{"compound": "MgV₄O₁₀", "space_group": "P-1, triclinic", "system": "tungsten-on-vanadium substitution (4-fold site), 1 in 8", "method": "PBEsol", "density of states within about 0.4 eV of the Fermi level [states/eV per atom]": 0.312, "spin polarisation near the Fermi level [%]": 83.37, "net spin moment of the cell [μB]": 5, "largest spin moment on one atom [μB]": 0.946}
{"compound": "LaScIn", "space_group": "P4/nmm", "system": "Sn substituting for In, 1 in 8", "method": "PBEsol", "density of states within about 0.4 eV of the Fermi level [states/eV per atom]": 1.353}
{"compound": "Sc₆Ru₅Co", "space_group": "Immm, orthorhombic", "method": "r²SCAN", "density of states within about 0.4 eV of the Fermi level [states/eV per atom]": 0.778}
{"compound": "HfZr₄NbN₆", "space_group": "P3m1, trigonal", "method": "HSE06", "density of states within about 0.4 eV of the Fermi level [states/eV per atom]": 0.280}